First-principles data

With r²SCAN, we obtain for YPd4Au7 (space group P-1) an Y 4d orbital occupancy per atom of 2.1, an Y 4d-band center vs. EF (occupied states) of -3.71 eV, a Pd 4d orbital occupancy per atom of 9.4, a Pd 4d-band center vs. EF (occupied states) of -2.33 eV, an Au 5d orbital occupancy per atom of 9.7 and an Au 5d-band center vs. EF (occupied states) of -4.42 eV.
With r²SCAN, we obtain for monoclinic Ba₂Y₂Ge₄O₁₃ (space group #15) a shortest Ge–O distance of 1.72 Å, a shortest Y–O distance of 2.26 Å and a shortest Ba–O distance of 2.68 Å.
Calculations on monoclinic Cu₂Ga₂TeSe₃ (space group #5) with r²SCAN yield a C46 of -0.2 GPa.
Calculations on orthorhombic SrLuCuS₃ (space group #63) with r²SCAN shifted to the HSE06 gap yield a long-wavelength refractive index of 2.42, an ion-clamped dielectric constant of 5.87, a 589 nm refractive index of 2.55, a long-wavelength birefringence of 0.074, a birefringence Δn at 589 nm of 0.085 and a direct absorption onset at α = 1 μm⁻¹ of 3.02 eV.